DFT results

compound & space group & theory & E$_{form}$ [eV per atom] \\
\hline
monoclinic C$_{14}$H$_{12}$N$_2$O$_{10}$Zn & P2$_1$/c & r2SCAN+rVV10 & -0.61 \\
Sr2CaAsCl3 & P4/mmm & r2SCAN+rVV10 & -2.36 \\
monoclinic InBr$_2$Cl & Cm & r2SCAN+rVV10 & -1.16 \\
tetragonal HfVGa & P4/nmm & DFT-r2SCAN & -0.42 \\
trigonal YInTeO$_6$ & P312 & DFT-r2SCAN & -2.14 \\
orthorhombic Al$_5$Sb$_3$Po$_3$ & Pmm2 & r2SCAN+rVV10 & -0.24 \\
orthorhombic CoTaTe$_5$ & Cmcm & r2SCAN+rVV10 & -0.26 \\
hexagonal Ti$_5$Ge$_3$C & P6$_3$/mcm & DFT-r2SCAN & -0.84 \\
Co4Rh & I4/m & DFT-r2SCAN & 0.01 \\
orthorhombic RbCd$_2$Cl$_5$ & Cmcm & r2SCAN+rVV10 & -1.65 \\
K2BaCd2O4 & C2/m & DFT-r2SCAN & -1.62 \\
orthorhombic C$_2$H$_9$B$_7$Sb$_2$ & Pna2$_1$ & r2SCAN+rVV10 & -0.01 \\
Ba2Rh2Sn3 & C2/m & DFT-r2SCAN & -0.63 \\
tetragonal SrLa$_5$Zn$_4$ & P4/mmm & DFT-r2SCAN & -0.24 \\
tetragonal Ba$_5$Ga$_3$ & I4/mcm & DFT-r2SCAN & -0.35 \\
orthorhombic YSc$_2$Mg$_2$ & Cmcm & DFT-r2SCAN & -0.03 \\